DFT results

At the HSE06 with spin-orbit coupling level, WMoN4H4 (P-6m2) shows a HSE06+SOC band gap of 1.82 eV, a VBM spin splitting (HSE06) of 456 meV, a conduction-band-edge spin splitting calculated with HSE06 of 17 meV, a HSE06 VBM valley splitting of 456 meV and a HSE06 lowest direct band gap minus fundamental band gap, both including spin–orbit coupling of 0.00 eV.